Calculated properties

[r²SCAN-D4/SMD//B3LYP-D4] water-induced Ge–O bond scission in the SiGe-oxide model cluster Ge(OH)₂F-OSiH₃ in aqueous media, associative pathway in pure water, 3 extra explicit H2O (remark: this method missed its lab check): free energy of activation ΔG_act (25 °C, max. rise from reactants or any prior minimum) = 30.2 kJ mol⁻¹, log10(k_Eyring/s⁻¹) per bond at 25 °C in pure water = 7.5
[PBE0-D3(BJ)/SMD//B3LYP-D4 with no outer waters] the aqueous conversion of [Y(HO2)(H2O)6]²⁺ (distorted dodecahedral, singlet, ligand bound by 1 O and 1 OH, protonated at coordinated O) to [Y(HO2)(H2O)7]²⁺ (dodecahedral, singlet, ligand bound by 1 O, protonated at O), balanced by liquid water; ligand, in any protonation state: peroxide (remark: not checked against measurements): standard Gibbs energy change (ΔG°, 25 °C) = 17.7 kJ mol⁻¹
[transition-state theory on HSE06-D3(BJ)//r²SCAN+rVV10] otherwise hydrogen-covered silicon (001)-(2×1) surface with SB steps in the rebonded configuration, reaction SiH3Cl(g) → SiH3* + Cl* (dissociative adsorption) at two neighbouring rebonded atoms at a step's foot (bare Si and bare Si), 4.73 nm² simulation cell (remark: r2SCAN+rVV10 missed its lab check on barriers): base-10 logarithm of the per-site rate (s⁻¹, per free site) of barrier crossing from the gas at 1 Torr and 400 °C = 3.9, base-10 logarithm of the per-site rate (s⁻¹, per free site) of barrier crossing from the gas at 1 Torr and 600 °C = 3.5, base-10 logarithm of the per-site rate (s⁻¹, per free site) of barrier crossing from the gas at 1 Torr and 800 °C = 3.3, base-10 logarithm of the per-site rate (s⁻¹, per free site) of barrier crossing from the gas at 1 Torr and 1000 °C = 3.3, lg(k/s⁻¹), adsorbed state → TS, at 400 °C = 10.7, lg(k/s⁻¹), adsorbed state → TS, at 600 °C = 10.9
[rev-vdW-DF2] Ga on S's site in free-standing monolayer 2H-WS2: thermodynamically stable charge state with the Fermi level at mid-gap = 0.00 e
[scalar-relativistic Hartree-Fock] isolated Cd⁰–In⁰ atom pair, lowest electronic state found, head-on collision, vs. center-of-mass energy (remark: not checked against measurements): distance of closest approach at 1000 eV = 0.719 angstrom, distance of closest approach at 3000 eV = 0.520 angstrom
[ωB97M-V/SMD//B3LYP-D4 with 12 explicit outer waters] [SiO(H₂SiO₄)(OH)₂]²⁻ in aqueous solution, tetrahedral, singlet, ligand bound by 1 O, protonated at O ×2; ligand, in any protonation state: silicate: total IAO charge of the explicit outer hydration shell = -0.51 e
[r²SCAN+rVV10] adsorbed AsH₃ on a fluorinated monoclinic ZrO₂ (-111) surface carrying 18.0 F atoms per nm², 0.75 intact molecules per nm² (remark: not checked against measurements; the surface is metastable, as it has a lower form; a bond of the surface opens): adsorption energy (negative if bound) = -0.51 eV
[PBEsol (partly with r²SCAN force constants) + T-matrix and Boltzmann transport] alpha-Al2O3 (space group R-3c), interstitial Cu, charge +1, no free-carrier scattering, averaged over directions (remark: the same calculation in r2SCAN missed its lab check on dopants that give free carriers; the defect's scattering is probably a little low; rough, as an atom is too loosely held to be harmonic): lattice thermal conductivity (LTC) with 1 × 10^17 defects/cm^3 at T = 300 K = 36.4 W/m·K, κph (T = 300 K, n_def = 1 × 10¹⁸ cm⁻³) = 36.3 W/m·K, kL (300 K, defect conc. 1e19 cm⁻³) = 35.3 W/m·K, κL at 300 K with 1 × 10²⁰ defects/cm³ = 28.9 W/m·K, κL at 300 K with 1 × 10²¹ defects/cm³ = 15.4 W/m·K
[RPBE-D3//r²SCAN+rVV10] AlEt3 adsorbed on bare monoclinic HfO2(-111), 0.76 intact molecules per nm² (remark: not checked against measurements; counts from the monomer, though the vapour can be largely dimers): adsorption energy (negative if bound) = -2.16 eV
[RPBE//rev-vdW-DF2] BH3 adsorbed on Ru(10-11) (remark: the same calculation in rev-vdW-DF2 missed its lab check on binding energies): harmonic-oscillator adsorption free energy at 10 Pa, 200 °C = -1.25 eV, harmonic-oscillator adsorption free energy at 10 Pa, 300 °C = -1.00 eV, harmonic-oscillator adsorption free energy at 10 Pa, 400 °C = -0.75 eV
[r²SCAN with HSE06 band edges] zinc-blende GeSi (space group F-43m), Ta on Ge's site (remark: spin-orbit coupling matters here, and is left out; less sure for a partly filled d or f shell; a charge may not be stable): charge-state transition level (+/0) referenced to the VBM = 0.09 eV, charge-state transition level (+/0) under the CBM = 1.00 eV
[DFT (r2SCAN)] C49 hafnium digermanide, r2SCAN-optimized geometry with lattice parameters c < a < b: ballistic-limit conductance per cross-sectional area, current crossing the (001) plane = 0.413 ×10¹⁵ S/m², ballistic-limit conductance per cross-sectional area, current crossing the (100) plane = 0.378 ×10¹⁵ S/m², ballistic-limit conductance per cross-sectional area, current crossing the (010) plane = 0.204 ×10¹⁵ S/m², ballistic-limit conductance per cross-sectional area, current crossing the (110) plane = 0.371 ×10¹⁵ S/m², ballistic-limit conductance per cross-sectional area, current crossing the (101) plane = 0.381 ×10¹⁵ S/m², ballistic-limit conductance per cross-sectional area, current crossing the (011) plane = 0.406 ×10¹⁵ S/m²